First-principles data

α-quartz SiO2 in P3221, N on O's site next to interstitial Li, charge +1, spin 1/2, about C1 symmetry, nucleus: N with 2 Si at 1.72 to 1.73 Å and 1 Li at 2.00 Å, part of the defect and with the most spin | PBEsol on HSE06 geometries | isotropic ¹⁴N hfcc 18.1 MHz | dipolar hyperfine coupling T of ¹⁴N (A∥ = A$_{iso}$ + 2T) 35.7 MHz | ¹⁴N quadrupole coupling constant e²qQ/h 5.15 MHz | net unpaired spin inside the atomic Voronoi polyhedron 0.785 electrons
slab model of the orthorhombic Pca21 HfO$_2$ (001) surface (free-standing, 6 cation layers), polar axis c, with 3 H2O taken up on each face per 26 Å² cell, faces named by its polarization as cut | HSE06 on r²SCAN+rVV10 geometries (remark: not checked against measurements; the film left that phase as it relaxed, and what it became depends on the search; some molecules are loosely bound and turn easily; sensitive to the arrangement of H) | vacuum level offset ΔE$_{vac}$ (positive polar face minus negative polar face) 0.89 eV